Calculated properties

* hydroxylated monoclinic HfO2 (-111) facet with 2.3 terminal OH and 2.3 μ-OH groups per nm², surface Hf atom (bonded to 6 O, and to N of the adsorbate; 1.7 Å below the adsorbate-free surface's top heavy atom; one of 2 alike) beside intact adsorbed Hf(NMe2)4, adsorption density 0.76 nm⁻²: r2SCAN+rVV10 (remark: at best metastable, as a reacted form is lower) smallest bond length d(Hf–O) 2.11 angstrom, longest Hf–O bond length 2.27 angstrom, Hf–N bond length to the adsorbate 2.35 angstrom